Crystal  Case  Functional  Remark  Result
clean NiSi(010) (Pnma setting, b the shortest axis)  surface Si atom (bonded to H, 4 Ni and Si; 0.1 Å above the adsorbate-free surface's top heavy atom) beside reacted SiH4 (split into SiH3 (on Ni and Si) and H (on Si)), surface concentration Γ = 0.89 nm⁻²  PBEsol ΔSCF on r2SCAN+rVV10 geometries  its lab check passed, but had no case like this; the thin slab distorts; the surface is metastable, as it has a lower form; other products may be lower  core-level Si 2p3/2 binding energy (from the Fermi level, calibrated to one measured line) 99.36 eV; core-level Si 2p3/2 binding-energy shift (relative to the substrate's own line) -0.40 eV
bare CoSi2(111), ending in a Si-Co-Si trilayer  surface Si atom (bonded to H, 3 Co and 3 Si, and to Si of the adsorbate; 0.1 Å below the adsorbate-free surface's top heavy atom) beside reacted Si2H6 (split into SiH3 (on Co) and SiH3 (on Co and Si)), coverage 0.91 per nm²  RPBE ΔSCF on r2SCAN+rVV10 geometries  its lab check passed, but had no case like this; other products may be lower  core-level Si 2p3/2 binding energy (from the Fermi level, calibrated to one measured line) 99.51 eV; core-level Si 2p3/2 binding-energy shift (relative to the substrate's own line) 0.02 eV
amorphous SiO2 with 4.1 OH groups/nm²  Si atom (in Cl4Si2; bonded to 3 Cl and Si) of the adsorbed product of the step O-H* + O-Si(SiCl3)Cl2* → (O)2Si(SiCl3)Cl* + HCl (earlier: Si2Cl6 binds at O-H and loses Cl as HCl; SiCl3 = trichlorosilyl), surface concentration Γ = 0.69 nm⁻²  PBEsol ΔSCF on r2SCAN+rVV10 geometries  its lab check passed, but had no case like this; one small patch, and a learned potential made the glass; the surface is metastable, as it has a lower form; the product may have lower forms  core-level Si 2p3/2 binding energy (from the vacuum level of the adsorbate-free surface, calibrated to one measured line) 108.26 eV; core-level Si 2p3/2 binding-energy shift (relative to the substrate's own line) -0.32 eV
clean (100) surface of silicon with p(2×2) ordering of buckled dimers  surface Si atom (bonded to 3 Si, and to Br of the adsorbate; 0.3 Å below the adsorbate-free surface's top heavy atom) beside reacted HBr (split into Br (on Si) and H (on Si)), surface concentration Γ = 0.85 nm⁻²  PBEsol ΔSCF on r2SCAN+rVV10 geometries  its lab check passed, but had no case like this; other products may be lower  core-level Si 2p3/2 binding energy (from the vacuum level of the adsorbate-free surface, calibrated to one measured line) 105.01 eV; core-level Si 2p3/2 binding-energy shift (relative to the substrate's own line) 0.67 eV